{"formula": "K8CdZn7As8", "sg": "P-6m2", "xc": "r2SCAN+rVV10", "volumetric mass density [g cm⁻³]": 3.92, "cohesion energy [eV atom⁻¹]": 2.45}
{"formula": "La3RhO", "sg": "No. 62", "xc": "DFT-r2SCAN", "bulk modulus K [GPa]": 69}